Within r²SCAN, Sb-for-Si substitution at the Si-terminated NiSi₂(111)/Ta-terminated TaN(0001) (WC-type) CSL interface (one solute atom per 0.88 nm², matched at 7:12 surface cells, rotated by 10.9°, TaN strained by -1% and -1%) (remark: not checked against measurements; an idealized interface, with no sites tried inside the TaN; the host has moments that may be an artifact; the conductor would break within itself first) is found to have a ΔE_seg (substitutional site in bulk NiSi₂ → TaN fracture surface, < 0 if bound) of -3.34 eV.